First-principles data

Compound & System & Functional & Remark & Insertion energy relative to bulk Mo [eV] \\
\hline
an extra Mo atom in amorphous Ta4N5 & relaxed from the largest voids, mean over sites & RPBE on r2SCAN geometries & not checked against measurements; a learned potential made the glass; the glass settled further at some sites & 1.22 \\